Calculated properties

MACE-MPA-0 (machine-learned potential) run on tetragonal Cu₂PS₄ (space group I4̄2m) finished: formation energy = -0.26 eV/atom
DFT (PBEsol) run on orthorhombic Sc₂Ni₅Cu₅ intermetallic (space group Pmmm), neutral interstitial Sc, 24-atom cell, chemical potentials of the pure elements finished: formation energy = 0.57 eV
vdW-DF3-opt1 run on orthorhombic Co₂RhAg₂Al₅ intermetallic (space group Amm2) finished: calculated band gap = 0.00 eV
DFT (PBEsol) run on (001) monoclinic scandium hafnium nitride Sc₃Hf₂N₄ surface (space group C2/m), thickness t = 6.7 Å finished: surface energy = 2.27 J/m2
r2SCAN+SOC run on (112̄0) rhombohedral Sr₂CuO₂Br surface (space group R3̄m), thickness t = 8.0 Å finished: ionization potential = 3.34 eV
r2SCAN+D3(BJ) run on WMo2VS8 (space group P-6m2) finished: density of states within about 0.4 eV of the Fermi level = 0.103 states/eV per atom, spin polarisation near the Fermi level = -49.70 %, largest spin moment on one atom = 0.950 μB
mTASK run on trigonal scandium indium gallium nitride Sc₂In₃GaN₆ (space group P3m1), Hg substitutional on In (site 1 of 3), substituted fraction x = 1/9 finished: calculated widest gap near the Fermi level = 1.526 eV, calculated gap between filled and empty levels = 0.000 eV
DFT (PBEsol) run on Hf5Ru6Sn (space group Immm), (001) surface, 20.4 Å film finished: calculated band gap = 0.00 eV
DFT (PBEsol) run on trigonal Rb₂KAt₃ (space group P3̄m1), neutral Rb-site vacancy, 24-atom cell, chemical potentials of the pure elements finished: formation energy = 4.00 eV
r2SCAN+SOC run on cubic Mg₂RhAu intermetallic (space group Fm3̄m), neutral Au-site vacancy, simulation box of 32 atoms finished: density of states within about 0.4 eV of the Fermi level = 0.359 states/eV per atom
HSE06 hybrid DFT run on rhombohedral Ni₃Au₂In₂ intermetallic (space group R3̄m), (0001) surface, thickness t = 20.0 Å finished: calculated band gap = 0.00 eV
DFT (PBEsol) run on (100) tetragonal hafnium titanium silicide HfTi₂Si₂ surface (space group P4/mbm), thickness t = 6.9 Å finished: density of states within about 0.2 eV of the Fermi level = 1.120 states/eV per atom
r2SCAN meta-GGA run on Ga6Al2N5P3 (space group Cm) finished: lattice constant a = 12.77 Å, lattice constant b = 3.409 Å, lattice constant c = 11.79 Å
r2SCAN meta-GGA run on Hf3NbCN2 (space group I4mm), (100) surface, 9.0 Å film finished: surface energy = 1.71 J/m2
HSE06 hybrid DFT run on ReTe2, (001) film, about 13 Å thick (remark: doubtful: this k-mesh is coarse for a metal) finished: work function = 4.83 eV
SCAN+rVV10 run on InGa3TeSe3 (space group Cm) (remark: doubtful: it includes the strain energy of another functional's geometry) finished: formation energy = -0.49 eV/atom
DFT (PBEsol) run on (110) cubic cesium silver rhodium fluoride Cs₂AgRhF₆ surface (space group Fm3̄m), thickness t = 9.3 Å finished: electron affinity = 4.42 eV
r2SCAN+SOC run on La2AgCu (space group P4/mmm), (110) surface, 13.1 Å film finished: surface energy = 0.84 J/m2
r2SCAN meta-GGA run on rhombohedral Zn₂BiSbO₆ (space group R3̄), N substitutional on O, substituted fraction x = 1/18 finished: lattice constant a = 5.342 Å, lattice constant c = 15.67 Å, mean distance from the doped site to its 2 nearest neighbours = 1.996 Å, change in volume per atom = -1.405 %
HSE06 hybrid DFT run on (001) monoclinic MgSnGe₂O₆ surface (space group C2/c), thickness t = 10.7 Å finished: ionization potential = 6.64 eV
DFT (PBEsol) run on orthorhombic TaMoRuRh₅ intermetallic (space group Amm2) finished: volume = 14.0 Å³/atom
r2SCAN+SOC run on tetragonal molybdenum phosphide (MoP) (space group I4₁md) finished: density of states within about 0.2 eV of the Fermi level = 0.566 states/eV per atom, mean Fermi velocity = 4.190 10⁵ m/s
MACE-MPA-0 (machine-learned potential) run on V2Au (space group C2/m) finished: bulk modulus = 146 GPa
rVV10 run on orthorhombic scandium oxybromide (ScOBr) (space group Pmmn), nanosheet, 3-layer slab finished: hole mass (harmonic mean over directions) = 1.130 m_e